Calculated properties

- PdSiSe3 (C2/m): r²SCAN+rVV10 formation enthalpy -0.46 eV/atom
- Zr2CoAs (P21/m): DFT-r2SCAN formation enthalpy -0.82 eV/atom
- Tm3InN (Pm-3m): DFT-r2SCAN formation enthalpy -1.22 eV/atom
- LiGeSbTe3 (P3m1): r²SCAN+rVV10 formation enthalpy -0.34 eV/atom
- Sn2Al2O7 (C2/c): DFT-r2SCAN formation enthalpy -2.37 eV/atom
- GaCd2AgSe4 (Cm): HSE06+D3 formation enthalpy -0.56 eV/atom
- Hg2Ta3N (P4132): DFT-r2SCAN formation enthalpy -0.23 eV/atom
- WTi4C5 (C2/m): DFT-r2SCAN formation enthalpy -0.83 eV/atom
- CuCrTeO6 (P42nm): r²SCAN+U formation enthalpy -1.39 eV/atom
- TiZrN (Pmmn): revTPSS formation enthalpy -1.29 eV/atom
- Mo17NiN36 (R3m): r²SCANh formation enthalpy -0.29 eV/atom
- MoU2 (Fmmm): DFT-r2SCAN formation enthalpy 0.09 eV/atom
- NbTiBiO6 (Pna21): r²SCAN+rVV10 formation enthalpy -2.69 eV/atom
- BiAsS3 (Pnma): r²SCAN+D4 formation enthalpy -0.26 eV/atom
- WMn31N32 (I4/mmm): DFT-r2SCAN formation enthalpy -0.57 eV/atom
- MgZrO3 (R3c): r²SCAN+rVV10 formation enthalpy -3.45 eV/atom
- GaPdSc (Pnma): DFT-PBEsol formation enthalpy -0.89 eV/atom
- ZrZnAg2Se4 (I-4), no spin: r²SCANh formation enthalpy -0.81 eV/atom
- Ga16Mg8OTe15Se16 (P1): HSEsol formation enthalpy -0.78 eV/atom
- Ga2Sr2O5 (Pbam): r²SCAN+rVV10 formation enthalpy -2.60 eV/atom
- Heusler InZrPd2, no spin: DFT-r2SCAN formation enthalpy -0.75 eV/atom
- TiNbPSe (R3m), no spin: DFT-r2SCAN formation enthalpy -0.98 eV/atom
- brownmillerite Al2Ca2O5: r²SCAN+rVV10 formation enthalpy -3.36 eV/atom [expt.: Al2Ca2O5 (phase not stated): formation enthalpy = -707 kcal/mol, or -3.41 eV/atom (298 K)]
- GeAs2Se4 (R-3m): r²SCAN+D4 formation enthalpy -0.11 eV/atom
- Hg3Rb2Br8 (C2/m): r²SCAN+rVV10 formation enthalpy -0.97 eV/atom
- CrNi4Li3O8 (C2/m): DFT-r2SCAN formation enthalpy -1.68 eV/atom
- mullite-type Ga4Bi2O9: DFT-HSE06 formation enthalpy -1.70 eV/atom
- Ga8Te12S3 (C2/c): r²SCAN+rVV10 formation enthalpy -0.45 eV/atom
- CdMgBaSe3 (Cmcm): r²SCAN+rVV10 formation enthalpy -1.47 eV/atom
- CdNi (Fd-3m): DFT-r2SCAN formation enthalpy -0.01 eV/atom
- Dy5Si2BO13 (P21/m): DFT-r2SCAN formation enthalpy -3.61 eV/atom
- InPrS2 (R-3m): r²SCAN+rVV10 formation enthalpy -1.55 eV/atom